According to r2SCAN+rVV10 shifted to the HSE06 gap, Rb$_2$GeBr$_2$Cl$_4$ (I4/mmm, No. 139) has a zero-frequency electronic refractive index of 1.82, a high-frequency dielectric constant of 3.31, a n(589 nm) of 1.87, a birefringence in the long-wavelength limit of 0.056, a birefringence (λ = 589 nm) of 0.075 and a lowest photon energy with direct absorption coefficient α$_{dir}$ ≥ 1 μm⁻¹ of 3.09 eV.
According to r2SCAN+U shifted to the HSE06 gap, Sr3Fe2TeO9 (P-3c1) has a zero-frequency electronic refractive index of 2.05, a high-frequency dielectric constant of 4.20, a n(589 nm) of 2.12, a birefringence in the long-wavelength limit of 0.028, a birefringence (λ = 589 nm) of 0.034 and a V-number of 21.
According to r2SCAN shifted to the HSE06 gap, CaLa2BiO6 (R3) has a zero-frequency electronic refractive index of 2.22, a high-frequency dielectric constant of 4.92, a n(589 nm) of 2.27, a birefringence in the long-wavelength limit of 0.070, a birefringence (λ = 589 nm) of 0.184 and a lowest photon energy with direct absorption coefficient α$_{dir}$ ≥ 1 μm⁻¹ of 1.30 eV.
According to r2SCAN+rVV10 shifted to the HSE06 gap, Rb$_3$AcNp$_2$Te$_6$ (C2/m, No. 12) has a zero-frequency electronic refractive index of 2.39, a high-frequency dielectric constant of 5.70, a n(589 nm) of 2.78, a birefringence in the long-wavelength limit of 0.228, a birefringence (λ = 589 nm) of 0.687 and a lowest photon energy with direct absorption coefficient α$_{dir}$ ≥ 1 μm⁻¹ of 2.14 eV.
According to r2SCAN+rVV10 shifted to the HSE06 gap, (NH$_4$)$_2$Nd$_2$(CO$_3$)(C$_2$O$_4$)$_3$·2H$_2$O (P$\bar{1}$, No. 2) has a zero-frequency electronic refractive index of 1.64, a high-frequency dielectric constant of 2.68, a n(589 nm) of 1.65, a birefringence in the long-wavelength limit of 0.085, a birefringence (λ = 589 nm) of 0.090 and a V-number of 52.
At the r2SCAN+rVV10 shifted to the HSE06 gap level, Fr$_2$NbBr$_5$Cl (I4mm, No. 107) shows a zero-frequency electronic refractive index of 1.93, a high-frequency dielectric constant of 3.74, a n(589 nm) of 2.00, a birefringence in the long-wavelength limit of 0.029, a birefringence (λ = 589 nm) of 0.034 and a lowest photon energy with direct absorption coefficient α$_{dir}$ ≥ 1 μm⁻¹ of 1.72 eV.
According to r2SCAN+rVV10 shifted to the HSE06 gap, Li3Ce3PaSe8 (R-3m) has a zero-frequency electronic refractive index of 2.42, a high-frequency dielectric constant of 5.84, a n(589 nm) of 2.53, a birefringence in the long-wavelength limit of 0.156, a birefringence (λ = 589 nm) of 0.141 and a lowest photon energy with direct absorption coefficient α$_{dir}$ ≥ 1 μm⁻¹ of 1.73 eV.
According to r2SCAN+rVV10 shifted to the HSE06 gap, HfGeCl$_6$ (P$\bar{3}$1c, No. 163) has a zero-frequency electronic refractive index of 2.01, a high-frequency dielectric constant of 4.05, a n(589 nm) of 2.09, a birefringence in the long-wavelength limit of 0.120, a birefringence (λ = 589 nm) of 0.152 and a V-number of 18.
At the r2SCAN+rVV10 shifted to the HSE06 gap level, KLiSnCl6 (P-31c) shows a zero-frequency electronic refractive index of 1.70, a high-frequency dielectric constant of 2.88, a n(589 nm) of 1.73, a birefringence in the long-wavelength limit of 0.012, a birefringence (λ = 589 nm) of 0.015 and a V-number of 35.
At the r2SCAN+rVV10 shifted to the HSE06 gap level, NaTlPuBr6 (P-31c) shows a zero-frequency electronic refractive index of 1.99, a high-frequency dielectric constant of 3.95, a n(589 nm) of 1.94, a birefringence in the long-wavelength limit of 0.048, a birefringence (λ = 589 nm) of 0.086 and a lowest photon energy with direct absorption coefficient α$_{dir}$ ≥ 1 μm⁻¹ of 1.48 eV.
At the r2SCAN+rVV10 shifted to the HSE06 gap level, DyTmH$_2$Cl$_4$ (P$\bar{6}$m2, No. 187) shows a zero-frequency electronic refractive index of 1.96, a high-frequency dielectric constant of 3.83, a n(589 nm) of 2.00, a birefringence in the long-wavelength limit of 0.112, a birefringence (λ = 589 nm) of 0.125 and a V-number of 34.
According to r2SCAN+rVV10 shifted to the HSE06 gap, Sr$_3$Ge$_2$P$_4$ (P2$_1$/c, No. 14) has a zero-frequency electronic refractive index of 2.97, a high-frequency dielectric constant of 8.82, a n(589 nm) of 3.78, a birefringence in the long-wavelength limit of 0.152, a birefringence (λ = 589 nm) of 0.392 and a lowest photon energy with direct absorption coefficient α$_{dir}$ ≥ 1 μm⁻¹ of 1.93 eV.
At the r2SCAN+rVV10 shifted to the HSE06 gap level, Rb$_4$TlI$_5$ (Immm, No. 71) shows a zero-frequency electronic refractive index of 1.82, a high-frequency dielectric constant of 3.32, a n(589 nm) of 1.88, a birefringence in the long-wavelength limit of 0.014, a birefringence (λ = 589 nm) of 0.024 and a V-number of 19.
At the r2SCAN shifted to the HSE06 gap level, K$_3$InW$_2$O$_9$ (P$\bar{3}$m1, No. 164) shows a zero-frequency electronic refractive index of 2.13, a high-frequency dielectric constant of 4.53, a n(589 nm) of 2.21, a birefringence in the long-wavelength limit of 0.027, a birefringence (λ = 589 nm) of 0.032 and a V-number of 20.
According to r2SCAN shifted to the HSE06 gap, Mg3Ta2O8 (C2/c) has a zero-frequency electronic refractive index of 1.86, a high-frequency dielectric constant of 3.46, a n(589 nm) of 1.89, a birefringence in the long-wavelength limit of 0.022, a birefringence (λ = 589 nm) of 0.024 and a V-number of 42.
According to r2SCAN shifted to the HSE06 gap, BaSrH2Se (Cmcm) has a zero-frequency electronic refractive index of 2.05, a high-frequency dielectric constant of 4.19, a n(589 nm) of 2.14, a birefringence in the long-wavelength limit of 0.047, a birefringence (λ = 589 nm) of 0.054 and a V-number of 16.